Calculated properties

According to DFT-PBE, Na2MgSi2O6 in R-3 (remark: doubtful) has an orientationally averaged effective hole mass (harmonic average) of 8.840 m0.
At the DFT (LDA) level, ordered InSe0.5S0.5 in P-1, triclinic shows an orientationally averaged effective hole mass (harmonic average) of 0.295 m0.
At the DFT (LDA) level, ordered AlP0.75As0.25 in Amm2, orthorhombic (+2.4% uniaxial strain along [010], other dimensions held) shows an orientationally averaged effective hole mass (harmonic average) of 0.302 m0.
At the DFT-PBEsol level, Ga4N5Y in C2/m, monoclinic (remark: doubtful) shows an orientationally averaged effective hole mass (harmonic average) of 0.687 m0.
At the DFT-PBEsol level, AlAs2Ga2P in Cm, monoclinic (+1% biaxial strain in the (001) plane) shows an orientationally averaged effective hole mass (harmonic average) of 0.166 m0, an elastic strain energy of 1.756 meV/atom and an average in-plane stress (tensile positive) of 1.354 GPa.
According to DFT (r2SCAN), Al2BiLaO6 in I-42m, tetragonal (-1.5% uniaxial strain along [001], other dimensions held) (remark: doubtful) has an orientationally averaged effective hole mass (harmonic average) of 1.321 m0.
According to DFT-PBEsol, B3NP2 in P3m1, trigonal has an orientationally averaged effective hole mass (harmonic average) of 0.359 m0.
According to PBE+D3(BJ), SSeW in Cm, monoclinic (+1.6% biaxial strain in the (100) plane, other dimensions held) has an orientationally averaged effective hole mass (harmonic average) of 0.700 m0, an elastic strain energy of 7.509 meV/atom and an average in-plane stress (tensile positive) of 4.024 GPa.